[PBEsol] FrLiMgTe₂(100) surface (I4̄m2, No. 119), 6.9-Å-thick slab (remark: doubtful: the cells may differ in a second way, such as a distortion that only some of them made, so their differences needn't come from the stated change): electron affinity (EA) = 3.0 eV
[r2SCAN+D3(BJ)-ATM] SrZnO2 (P3121), neutral O vacancy, 36-atom cell, from the pure elements: formation enthalpy = 4.6 eV
[r²SCAN] Hf₆CoP₂ (P31m, No. 157): lattice constant a = 7.300 angstrom, unit cell dimension c = 3.476 angstrom
[sX-LDA] NaCaP (F-43m), (110) surface, 4.7 Å film: theoretical Eg = 1.4 eV
[PBEsol] BaPtGa₃ (I4mm, No. 107): bulk modulus = 73 GPa
[r²SCAN] RuNiAl₁₂ (Amm2, No. 38), neutral point defect V_{Al} (next to 10 Al and 1 Ru), 42-atom simulation cell: mean outward NN displacement Δr around the defect = -0.115 angstrom, maximum host-atom displacement Δr_max = 0.393 angstrom
[PBEsol] SrZn₂Al₆ (P4/mmm, No. 123), point defect La_{Sr}, sublattice concentration 1/4 (remark: doubtful): electronic DOS in a window of about ±0.4 eV centered on the Fermi energy = 0.426 states/eV per atom
[HSE06+D3] 4H-cadmium(II) bromide, 2D sheet, 1-layer slab: electron affinity (EA) = 3.6 eV